DFT results

Calculations on Ir₂Sn₂SeS (P-1) (4/4 superlattice) with r2SCAN yield a me* of 1.79 m_e.

With r2SCAN, we obtain for SnPbBiSbO₄Cl₂ (Cm) (2/2 superlattice) a me* of 0.39 m_e.

Calculations on LiTaFeSn (F-43m) with HLE16 yield a me* of 0.44 m_e.

With WC, we obtain for LaAgCdP₂ (P3m1) a me* of 0.37 m_e.

Calculations on In₂BrCl (Pmmn) (2/2 superlattice) with PBEsol (remark: doubtful) yield a me* of 0.24 m_e.

Calculations on Cs₂SnGeI₆ (R3m) (2/2 superlattice) with LAK yield a me* of 0.07 m_e.

Calculations on wurtzite GaP (P6₃mc) with HSE06 yield a me* of 0.19 m_e. As measured, GaP (zincblende, F-43m) has an electron mass of 0.35 m_e.

Calculations on CaAsH (R3m) with PBEsol (remark: doubtful: the gap is so narrow that the bands may be inverted) yield a me* of 0.32 m_e.

With HSE06, we obtain for MgZrO₃ (R3c) a me* of 1.61 m_e.

Calculations on TiS₂ (I-42d) with PBEsol yield a me* of 1.28 m_e. Measurements on TiS2 (C6, P-3m1) find an electron mass of 1.5 m_e (single crystal, 9e+20 carriers per cm³, 298 K, n-type, Ti-rich).

With LDA, we obtain for Ge₂InGaBi₂Se₂ (P3m1) (1/1 superlattice) (remark: doubtful) a me* of 0.20 m_e.

Calculations on zinc blende BP (F-43m) with HSE06 yield a me* of 0.30 m_e. When BP (F-43m) is measured, the electron mass is 0.67 m_e (zincblende, 300 K).

Calculations on HfTiS4 (P-3m1) (1 + 1 superlattice) with LDA (remark: doubtful: the gap is so narrow that the bands may be inverted) yield a me* of 0.71 m_e.

Calculations on Al₂SeS (Cmmm) (1/1 superlattice) with r2SCAN yield a me* of 0.46 m_e.

With r2SCAN, we obtain for MgAsP (I212121) (1 + 1 superlattice) a me* of 0.20 m_e.

Calculations on MgMnMo₂O₈ (P-1) (2/2 superlattice) with r2SCAN (remark: not the ground state) yield a me* of 1.65 m_e.